Calculated properties

r2SCAN+rVV10 predicts that a neutral selenium vacancy in 2H-tungsten diselenide (under selenium-rich conditions) has a formation energy of the unrelaxed defect of 3.44 eV and a ΔM_tot of 0.0 μB.